{"compound": "tetragonal Pt4CoCuAl6", "space_group": "I4/mmm", "system": "(001) plane strained biaxially by +1%", "method": "TASK", "computed band gap [eV]": 0.0}